Simulation summary

compound	case	functional	remark	average length of the bonds undergoing the stretching vibration [angstrom]
amorphous SiO₂ surface carrying 4.1 × 10¹⁴ OH/cm²	band of the Si-O stretch of OH bonded to Hf and Si (one mode per cell) at the reacting site after the step O-H* + O-Hf(OMe)3* → (O)2Hf(OMe)2* + MeOH (earlier: Hf(OMe)4 monomer binds at O-H and loses OMe as MeOH), in-plane cell area of 1.5 nm²	rev-vdW-DF2	one small patch, and a learned potential made the glass; the product may have lower forms	1.692